DFT results

Compound; Space group; System; Method; Result
CdGa6GeAs8; P-42m; -; r2SCAN; net magnetic moment μ 0.00 Bohr magnetons per atom
Y2Mg2O5; Pnnm; -; r2SCAN; calculated band gap Eg 4.41 eV
In1 Mn2 Te5 Ti1; P1, triclinic; -; r2SCAN+rVV10; cell volume per atom 30.8 A^3/atom
Ti3Ta3Mn6Ge5Si; P-62m; double counting: fixed, bands: r2scan, kelvin: 600; r2SCAN+DMFT at 600 K with a fixed double counting, paramagnetic; "Eg (DMFT, paramagnetic) 0.0 eV; largest screened local moment along one axis from paramagnetic DMFT 0.79 μ_B; maximum instantaneous local moment along a single axis (DMFT) 2.13 μ_B"
Al1 Co3 S8 Zn2; P-43m, cubic; -; HSE06; calculated band gap Eg 1.80 eV
Nb4 Ni4 P4 Ta1(5 2 1) surface; I4/m, tetragonal; spin-restricted; r2SCAN; γ_surf 2.27 J/m2
Ca1 Cr1 Si1; P4/nmm, tetragonal; -; r2SCAN; net magnetic moment μ 0.00 Bohr magnetons per atom
Cu7Ge8Sb5S24; P1; -; optB86b-vdW; ΔEf -0.30 eV atom⁻¹